Ta3Ge2Si4 (C222), (001) surface, 20.0 Å film by DFT (PBE) → mean nearest-neighbour (NN) spacing 2.578 angstrom, film thickness t from the outermost nuclear positions 18.14 angstrom, minimum atomic pair distance r_min 2.508 angstrom
trigonal Ga₂NAs(112̄0) (#156), thickness t = 7.3 Å by DFT (PBE) → mean nearest-neighbour (NN) spacing 2.054 angstrom, film thickness t from the outermost nuclear positions 6.712 angstrom, minimum atomic pair distance r_min 1.883 angstrom
Co2NiSi6 (I4/mmm), (100) surface, 7.6 Å film by DFT (PBE) → mean nearest-neighbour (NN) spacing 2.315 angstrom, film thickness t from the outermost nuclear positions 6.059 angstrom, minimum atomic pair distance r_min 2.264 angstrom
rhombohedral CdCaF₄(112̄0) (#166), thickness t = 3.8 Å by DFT (PBEsol) → mean nearest-neighbour (NN) spacing 2.217 angstrom, film thickness t from the outermost nuclear positions 2.187 angstrom, minimum atomic pair distance r_min 2.200 angstrom
orthorhombic PAsO₄ (#62), two-dimensional crystal, 3 layers thick by PBE+D3(BJ) → mean nearest-neighbour (NN) spacing 1.594 angstrom, thickness between the outermost atoms 13.45 angstrom, average interlayer spacing 4.170 angstrom
monoclinic TiZrO₄(0 1 0) (#7), thickness t = 4.9 Å by DFT-LDA → mean nearest-neighbour (NN) spacing 1.886 angstrom, film thickness t from the outermost nuclear positions 4.119 angstrom, minimum atomic pair distance r_min 1.806 angstrom
orthorhombic Sn₂Ni₂TiHf(1 1 0) (#31), thickness t = 3.8 Å by DFT (PBE) → mean nearest-neighbour (NN) spacing 2.424 angstrom, film thickness t from the outermost nuclear positions 2.341 angstrom, minimum atomic pair distance r_min 2.250 angstrom
rhombohedral Ba₂OS(112̄0) (#166), thickness t = 8.3 Å by DFT (PBEsol) → mean nearest-neighbour (NN) spacing 2.608 angstrom, film thickness t from the outermost nuclear positions 7.122 angstrom, minimum atomic pair distance r_min 2.448 angstrom
HfNbCN (R3m), (11-20) surface, 9.6 Å film by DFT (PBE) → mean nearest-neighbour (NN) spacing 2.151 angstrom, film thickness t from the outermost nuclear positions 8.003 angstrom, minimum atomic pair distance r_min 2.084 angstrom
tetragonal TaTiVC₃(1 1 0) (#107), thickness t = 6.5 Å by DFT (PBEsol) → mean nearest-neighbour (NN) spacing 2.060 angstrom, film thickness t from the outermost nuclear positions 4.485 angstrom, minimum atomic pair distance r_min 1.940 angstrom
orthorhombic TiHfN₂(0 1 0) (#59), thickness t = 8.8 Å by DFT (PBEsol) → mean nearest-neighbour (NN) spacing 2.099 angstrom, film thickness t from the outermost nuclear positions 6.657 angstrom, minimum atomic pair distance r_min 2.007 angstrom
rhombohedral CoAgO₂(112̄0) (#166), thickness t = 7.1 Å by DFT (PBEsol) → mean nearest-neighbour (NN) spacing 1.905 angstrom, film thickness t from the outermost nuclear positions 5.598 angstrom, minimum atomic pair distance r_min 1.820 angstrom
orthorhombic Ti₂SiGe(1 0 0) (#31), thickness t = 7.3 Å by r2SCAN meta-GGA → mean nearest-neighbour (NN) spacing 2.489 angstrom, film thickness t from the outermost nuclear positions 5.839 angstrom, minimum atomic pair distance r_min 2.428 angstrom
LiGaS2 (R3m), (11-20) surface, 3.6 Å film by DFT (PBE) → mean nearest-neighbour (NN) spacing 2.354 angstrom, film thickness t from the outermost nuclear positions 2.291 angstrom, minimum atomic pair distance r_min 2.309 angstrom
tetragonal Pd₂Pt(0 0 1) (#139), thickness t = 17.8 Å by DFT (PBE) → mean nearest-neighbour (NN) spacing 2.781 angstrom, film thickness t from the outermost nuclear positions 15.75 angstrom, minimum atomic pair distance r_min 2.771 angstrom
layered hexagonal AlN(101̄0) (#194), thickness t = 11.5 Å by DFT (PBE) → mean nearest-neighbour (NN) spacing 1.902 angstrom, film thickness t from the outermost nuclear positions 9.647 angstrom, minimum atomic pair distance r_min 1.875 angstrom